formula, symmetry, case, theory, remark, result
(101)-oriented α-cristobalite SiO2 with 4.9 single surface silanol groups per square nanometer, -, "etch step (*O)3SnF + HF(g) → (*O)2SnF2···*OH (HF adding across the Sn-O back bond; Sn in place of the reacting Si atom), lateral cell size: 1.63 nm²", HSE06-D3(BJ)//r2SCAN+rVV10 with a CCSD(T) cluster correction, r2SCAN+rVV10 missed its lab check on barriers, ETS (relative to separated reactants) -0.11 eV; reverse barrier height 0.57 eV
"HfCl4 adsorbed on GaN(0001), with H on three in four of the top Ga atoms", -, "coverage 0.95 × 10¹⁴ cm⁻², molecular state", r2SCAN+rVV10, the slab has an unscreened polarization field; a bond of the surface opens, "shortest Cl(adsorbate)-Ga(surface) bond length 2.43 Å; shortest Hf(adsorbate)-H(surface) bond length 2.03 Å; largest Hf-Cl bond length change, adsorbed minus free molecule 0.209 Å"
CH3C(CH)O on Ir(111), -, -, r2SCAN+rVV10//rev-vdW-DF2, the same calculation in rev-vdW-DF2 missed its lab check, "E_form (ref. CH4(g), H2O(g), H2(g)) 2.37 eV"
asymmetric Σ3 (110)//(114) tilt boundary about [1-10] in BCC W, -, -, DFT-r2SCAN, -, "radius of the largest empty sphere, measured to the nearest atom center 2.17 Å"
third transition state in the aqueous cleavage of the Si-N bond of SiF3-N(SiH3)2 (a cluster model of silicon nitride) by F⁻ with NH4⁺, -, "3 further explicit waters, etchant at 1 mol/L, its parts already together, associative path; at this point: H transfer", ωB97M-V/SMD//B3LYP-D4, -, Wiberg bond index of the Si–N bond to the leaving group 0.52; IAO atomic charge at the Si centre 1.94 e; IAO charge on the leaving N -1.19 e
"(2×2)-O/Ru(0001) (0.25 ML, hcp hollow)", -, "surface Ru atom (bonded to 9 Ru, and to C of the adsorbate; 1.2 Å below the adsorbate-free surface's top heavy atom) beside intact adsorbed Pt(MeCp)Me3, coverage 0.99 × 10¹⁴ cm⁻²", PBEsol ΔSCF on r2SCAN+rVV10 geometries, "its lab check passed, but had no case like this; partly dissociated, with a bond stretched by over 18%", Ru 3d5/2 core-level binding energy relative to EF (calibrated against one experimental peak) 279.63 eV; Ru 3d5/2 chemical shift referenced to the substrate's own Ru 3d5/2 line -0.37 eV
elemental silicon, Fd-3m, "vacancy-type Frank partial with interstitial Al at its core,, Burgers vector 1/3⟨111⟩, line along ⟨110⟩, fault plane (111), core structure: 5/7 ring, with every atom fourfold, one defect per 15.4 Å of line", DFT-r2SCAN, -, "distance between aluminum and its closest atom in the bulk, charge +1 2.48 Å; Löwdin atomic charge on Al in the bulk (q = +1) 0.24 e"
melt-quenched amorphous InGaZnO4 (quench rate 3 K/ps), -, "Zn atom (bonded to 4 O; 3.28 Å from the defect) at interstitial H (charge -1; as a hydroxyl; nearest metals Ga at 2.4 Å, In at 2.5 Å, In at 2.8 Å, In at 3.2 Å and Zn at 3.3 Å)", DFT-r2SCAN, "such values missed their lab check; a learned potential made the glass; it may ionize in a larger cell; metals trap two of the electrons, and in HSE06 such forms are almost never as stable as charge +1; includes a lasting rearrangement of the glass", C_Q(⁶⁷Zn) -26.5 MHz; EFG asymmetry parameter η 0.46
diamond-cubic Ge, Fd-3m, "O on Ge's site, charge -2, O relaxed off the site, like an interstitial beside a vacancy", DFT-r2SCAN, "rough, as its electronic state depends on the k-points; rough, as an atom is too loosely held to be harmonic; sensitive to a small gap between the defect's levels", O self-force constant along the softest principal axis 0.5 eV/Å²; O self-force constant in the principal direction of intermediate stiffness 3.1 eV/Å²; on-site spring constant k_max of oxygen in the direction of greatest stiffness 29.1 eV/Å²
gas-phase ion-pair formation e⁻ + BMe2I → BMeI⁺ + CH3⁻ + e⁻, -, -, B2GP-PLYP-D3(BJ)//ωB97X-D3(BJ), not checked against measurements, minimum energy thermochemically required for the reaction at 0 K 10.85 eV
"(010)-oriented 180° domain boundary in polar orthorhombic HfO2, space group Pca2_1", -, "with the tetragonal pattern reversed and the polar layers shifted by half a cell, strained across the polar axis by +1.5% along a and 0% along b", r2SCAN+rVV10, -, d_mean(Hf) inside a domain 2.151 Å; average bond length of Hf at the domain wall 2.151 Å; average bond distance around Hf in the transition state of domain-wall migration 2.136 Å
a-InGaZnO (In:Ga:Zn = 4:2:3), -, "Zn atom (bonded to 4 O; 2.69 Å from the defect) at interstitial H (charge +1; as a hydroxyl; nearest metals Ga at 2.4 Å, Zn at 2.5 Å, In at 2.5 Å, Zn at 2.7 Å and In at 2.7 Å)", LAK on r2SCAN geometries, such values missed their lab check; a learned potential made the glass, C_Q(⁶⁷Zn) 26.3 MHz
zirconium(III) nitride, Fm-3m, substitutional Na on the Zr site (Na_{Zr}), PBEsol on r2SCAN geometries, not checked against measurements, heat of solution of sodium (references: bulk Na and bulk Zr) 2.59 eV
loss of OH from gas-phase ZrCl(OH)⁺ to form ZrCl⁺, -, -, ωB97M-V//ωB97X-D3(BJ), not checked against measurements, E_diss at 0 K 5.55 eV
alpha-aluminium trifluoride, R-3c, interstitial Ti (Ti_{i}), DFT-r2SCAN, the spin is unsure; a lower state may be missing; the guest may have taken a host atom's site, unpaired electron number in the q = +4 state 0.0
amorphous In-Ga-Zn oxide (In:Ga:Zn = 3:1:2), -, "O atom (bonded to 2 In and 2 Zn at 1.98 to 2.16 Å), defect-free, quenched sample 4", DFT-r2SCAN, such values missed their lab check; a learned potential made the glass, C_Q (e²qQ/h) of ¹⁷O -2.65 MHz; EFG asymmetry parameter η 0.64